{"formula": "trigonal HfSiC2", "sg": "P3m1", "case": "-3% biaxial strain in the (0001) plane", "xc": "HSE06@PBE", "calculated band gap [eV]": 1.4}
{"formula": "rhombohedral Cs4HfTiCl12", "sg": "R-3m", "case": "at 4 GPa", "xc": "HSEsol", "calculated band gap [eV]": 3.6}
{"formula": "trigonal NbWSSe3", "sg": "P3m1", "case": "+1% biaxial strain in the (0001) plane", "xc": "optB86b-vdW", "calculated band gap [eV]": 0.0}
{"formula": "monoclinic Sc2O3", "sg": "C2/m", "lab value": "Sc2O3 (Ia-3): band gap 6.0 eV (approximate)", "xc": "GGA-PBE", "calculated band gap [eV]": 3.8}
{"formula": "tetragonal AlTaO4", "sg": "I-4m2", "xc": "GW (G0W0@PBE)", "calculated band gap [eV]": 4.0}
{"formula": "SnTiO3", "case": "sheet, on the lattice of SnHfO3", "xc": "GGA-PBEsol", "calculated band gap [eV]": 1.7}
{"formula": "orthorhombic BaY2MnO5", "sg": "Immm", "xc": "r²SCAN", "calculated band gap [eV]": 0.0}
{"formula": "trigonal InAsO4", "sg": "P3_121", "xc": "HSE06@PBE", "calculated band gap [eV]": 4.2}